Simulation summary

Crystal, System, Method, Remark, Shortest bond from adsorbate Si to surface W [Å]
SiCl2 adsorbed on bare W(110), "coverage 0.88 per nm², intact", vdW-DF2, "at best metastable, as a reacted form is lower in r2SCAN+rVV10", 2.48